Within GGA-PBE, Cr2MnC2 [Pnma] is found to have a shear modulus G of 186 GPa and an elastic modulus (E) of 470 GPa.
Within r²SCAN, Sc3PtAu3Al2 [Amm2] (no spin) is found to have a calculated band gap of 0.00 eV.
Within r²SCAN+U, CoFe3Al2O8 [C222_1] is found to have a cell volume per atom of 10.2 A^3/atom.
CsRbPt [Pnma] was studied in GGA-PBE, where its theoretical density equals 5.72 g cm⁻³, its ΔE vs. competing phases equals 24 meV per atom and its energy of cohesion equals 2.35 eV atom⁻¹.
Within r²SCAN+rVV10, CaHfMoO6 [P2_12_12] is found to have a theoretical density of 5.92 g cm⁻³, a ΔE vs. competing phases of 62 meV per atom and an energy of cohesion of 6.64 eV atom⁻¹.
The (1 0 0) surface of Ca2TiO4 [Fd-3m] (same facet, different termination) was studied in r²SCAN, where its surface formation energy equals 0.94 J/m^2.
Within r²SCAN, Na2SnP4O12 [P4/n] is found to have a cell volume per atom of 12.7 A^3/atom.
Within r²SCAN+rVV10, BiCuSe2 [Pnma] is found to have a relative mass taken up as O2 in the first step of 0.7 %.
Within GGA-PBE, K2ReI6 [Fm-3m] is found to have a net spin moment of 0.00 μ_B/atom.
TiNbS2 [Pmm2] (spin-paired calculation) was studied in r²SCAN, where its cell volume per atom equals 15.2 A^3/atom.
Within HSE06, double perovskite Ba2InTaO6 is found to have a ΔEf of -2.77 eV atom⁻¹.
Within r²SCAN+U, Ra11VO13 [Pm] is found to have a theoretical density of 8.27 g cm⁻³ and a ΔE vs. competing phases of 38 meV per atom.